[GGA-PBEsol] orthorhombic ZrHf2NbN4 in Cmmm: lattice parameter along the a axis = 6.333 Å, unit-cell parameter b = 8.966 Å, unit-cell parameter c = 3.167 Å, ρ = 11.03 g cm⁻³, mean nearest-neighbour distance = 2.236 Å, minimum first-shell distance around Hf = 2.239 Å